Computed values

According to LDA, AlBN2 (Pmn2_1, no. 31) has a volume per atom of 8 Å³/atom. At the HISS level, Al4AsGaSb4 (R3m, no. 160) (-3% biaxial strain in the (0001) plane) shows a volume per atom of 26 Å³/atom. According to PBEsol, PtS7Sn3Te (R3m, no. 160) has a volume per atom of 24 Å³/atom. At the r2SCAN level, Ge5SSe3Te (R3m, no. 160) shows a volume per atom of 24 Å³/atom.